Calculated properties

Crystal; Space group; System; Method; ΔV/V0 [%]
Sc3C2; R-3m; at 10 GPa; r2SCAN; -10.50
VTe2; P63mc; at 2 GPa; rev-vdW-DF2; -5.572
Zr4GaSi; I422; at 3 GPa; r2SCAN; -2.365
Ni7Ge2Si2; P3m1; at 9 GPa; r2SCAN; -4.257
Al7Sb5As2; R3m; at 4.5 GPa; HSE06; -6.282
GaBNSb; P3m1; at 4.5 GPa; r2SCAN+rVV10; -5.003
BaIrPb; P4/nmm; at 6 GPa; r2SCAN; -10.94
PdAu2Zn5; I4/mmm; at 8 GPa; r2SCAN; -5.100
Pd6SbTe2; I4mm; at 2.5 GPa; r2SCAN; -2.286
PtNi2Ga; I-4m2; at 10 GPa; r2SCAN; -4.120
Ti3MoAl2; P4/mmm; at 6 GPa; r2SCAN; -4.065
Rh2Pt3Cu2; R3m; at 4 GPa; r2SCAN; -1.606
NbW7; P4/mmm; at 16 GPa; r2SCAN; -4.738
Sc3GeN2; P63/mmc; at 1.5 GPa; r2SCAN; -0.997
NaTiS2; P-3m1; at 10 GPa; r2SCAN; -10.93
MgYCu2; P63/mmc; at 5 GPa; r2SCAN; -5.660